Task: estimate the MACE-MPA-0 (machine-learned potential) result for KAlZr2O6 (Amm2).
Answer: V/N 19.0 Å³ per atom

Q: What does MS2 give for zinc blende GaN (P = 3 GPa)?
A: The hole eff. mass (directional harmonic avg.) is 0.321 m_0.
As measured, GaN (P63mc) at ambient pressure has a hole mass of 0.6 m_e (300 K).

Task: estimate the PW91 result for AlB2N2As (Cm) (remark: doubtful: it includes the strain energy of another functional's geometry).
Answer: E_f -0.66 eV/atom

Task: estimate the revPBE+D3(BJ) result for NaMgSb (P4/nmm).
Answer: theoretical minimum vertical band gap 1.202 eV

Q: What does DFT (PBE) give for Co3NiAl4 (R3) (-0.5% uniaxial strain parallel to [11-20])?
A: The mean lateral strain ε_lat is 0.164 %.

Task: estimate the DFT (PBEsol) result for Li4BN2Cl (P4/mmm).
Answer: theoretical minimum vertical band gap 2.599 eV

Q: What does PBE+U give for Mg2FeNb2O8 (C2/c)?
A: The theoretical k-mesh bandgap (can be wider than the actual bandgap, values under 0.1 eV given as 0) is 2.53 eV.

Task: estimate the SevenNet-0 (machine-learned potential) result for LaYAl2O6 (P4/mmm).
Answer: E_f -3.28 eV/atom

Task: estimate the Stillinger-Weber (force field) result for ZnHgSTe (Pmm2) (shear strain of +1.5% between the [100] and [001] directions) (remark: without LO-TO splitting).
Answer: highest phonon wavenumber at q = 0 (without LO–TO splitting) 419 1/cm

Task: estimate the DFT (PBEsol) result for Hf2ZrMoN4 (P3m1) (at 7.5 GPa).
Answer: V/N 11.1 Å³ per atom

Q: What does rev-vdW-DF2 give for AuBiH4 (Cmmm) (P = 2 GPa)?
A: The a is 6.566 Å, the unit-cell edge length b is 7.272 Å, the c lattice constant is 3.151 Å, the mass per unit volume is 9.052 g cm⁻³, the average nearest-neighbor distance ⟨dNN⟩ is 1.865 Å and the minimum distance from Au to its nearest neighbors is 1.720 Å.

Q: What does DFT (PBE) give for Ga5ScN6 (P3m1) (remark: without LO-TO splitting)?
A: The highest phonon wavenumber at q = 0 (without LO–TO splitting) is 700 1/cm.

Q: What does DFT (r2SCAN) give for Fe2Co2Ni (R3m)?
A: The mass per unit volume is 8.561 g cm⁻³, the average nearest-neighbor distance ⟨dNN⟩ is 2.478 Å, the a is 2.505 Å, the c lattice constant is 30.86 Å and the avg. NN distance at the Ni site (12 neighbors) is 2.501 Å.

Task: estimate the DFT (r2SCAN) result for PbZnO2 (P4mm) (remark: doubtful).
Answer: hole eff. mass (directional harmonic avg.) 0.825 m_0

Q: What does rev-vdW-DF2 give for PbSe (Cmcm)?
A: The E_f is -0.53 eV/atom.
Experimentally, PbSe (Fm-3m) has a formation enthalpy of -102.9 kJ/mol (298 K).

Q: What does PBE0 give for CuFeC2O6 (R-3)?
A: The largest single-site spin moment (m_max) is 4.055 μ_B.